Simulation summary

At the DFT-PBEsol level, the Sc2O (100) surface [I41/amd, No. 141] (d_slab = 10.9 Å) shows a WF of 2.68 eV. At the rev-vdW-DF2 level, the BaCu2In (11-20) surface [R-3m, No. 166] (d_slab = 6.7 Å) shows a DOS near E_F (about ±0.2 eV) of 0.791 states/eV per atom. At the DFT-HSE06 level, Si_As in Sc4AsS2 [P21/m, No. 11] (1 in every 4 substituted) shows a substitution energy of 1.15 eV. At the mBJ level, Sn_Ge in InGeO3 [P-31m, No. 162] (1 in every 6 substituted) shows a computed max. energy gap near E_F of 3.113 eV and a computed energy separation between the highest filled and lowest empty states of 3.113 eV. According to PET-OMat-S (machine-learned potential), ordered RuGe0.5Si0.5 [Fm-3m, No. 225] has a polycrystalline P-wave velocity of 6.109 km s⁻¹, an isotropic aggregate V_S of 3.176 km s⁻¹ and a Debye temperature from elastic constants of 446.6 K. At the HSE06+D3(BJ) level, ZrSnS3Se [Pmn21, No. 31] shows a computed max. energy gap near E_F of 0.795 eV and a computed energy separation between the highest filled and lowest empty states of 0.795 eV. At the WC level, the BaCa2Mg (110) surface [P4/mmm, No. 123] (d_slab = 5.5 Å) shows a DOS near E_F (about ±0.2 eV) of 1.416 states/eV per atom. At the DFT-PBEsol level, a (001) film of LaAlGe2 (about 7 Å thick (on the ordered crystal's own axes), with Sn for the outermost Al) shows a WF of 4.01 eV. At the SCAN level, Ti5Rh3 [P63/mcm, No. 193] shows a DOS near E_F (about ±0.4 eV) of 1.066 states/eV per atom. At the DFT-HSE06 level, the ScHfRhCo (110) surface [F-43m, No. 216] (d_slab = 6.7 Å) shows a WF of 4.06 eV. At the DFT-HSE06 level, the (100) surface of Ba2Au5Ga [I4mm] (16.3 Å film) (remark: doubtful) shows a DOS near E_F (about ±0.2 eV) of 0.285 states/eV per atom. At the DFT-HSE06 level, the CsCNSe (010) surface [Pnma, No. 62] (d_slab = 12.7 Å) shows an ionization energy of 5.83 eV.